LAK on r2SCAN geometries run on a-InGaZnO4 cooled at a rate of 270 × 10¹² K/s, hydroxyl's O at interstitial H (charge -1; with two electrons trapped on metals) (remark: such values missed their lab check; a learned potential made the glass; some sites may ionize in a larger cell; some sites aren't minima in HSE06; most sites include a lasting rearrangement of the glass; most sites are probably less stable than at charge +1) finished: mean absolute ¹⁷O NQCC (C_Q) of 34 oxygen sites = 5.74 MHz, smallest magnitude of C_Q = e²qQ/h for ¹⁷O among 34 sites = 3.51 MHz, ¹⁷O C_Q magnitude (max of 34 sites) = 7.45 MHz, site-to-site variation in the absolute ¹⁷O quadrupole coupling constant C_Q (1σ, 34 sites) = 1.11 MHz
r2SCAN+rVV10 run on hydroxylated MgO(111), with 13.1 bridging OH per nm², band of the umbrella of CH3 bonded to N (6 modes per cell) at the reacting site after the step O-H* + Hf(NMe2)4 → O-Hf(NMe2)3* + HNMe2, 0.9 nm² cell (remark: such values missed their lab check in r2SCAN+rVV10; the product may have lower forms) finished: minimum harmonic wavenumber among the band's modes = 1408 cm-1, harmonic frequency ω of the band's highest-frequency mode = 1451 cm-1